Simulation summary

Q: What does r²SCAN+rVV10 give for a Ru atom (in O2Ru; bonded to 2 O, and to 3 Si of the surface) of reacted RuO4 (split into ORu (on Si) and 3 × O (on Si)) on Si(100)-2×1 surface saturated with H–Si–Si–NH2 dimers, all oriented the same way within a row (coverage 0.85 per nm²) (remark: other products may be lower)?
A: The min. Ru-O bond distance is 2.13 Å, the longest Ru–O bond is 2.19 Å, the minimum Ru–Si bond distance to the substrate is 2.29 Å, the d_max(Ru–Si) to the surface is 2.45 Å and the height along the surface normal, measured from the adsorbate-free slab's topmost heavy atom is -2.6 Å.